First-principles data

According to HSE06+D3, C3H5ClN2S (P21/c) has a d_avg (S site to first-shell neighbours) of 1.366 Å.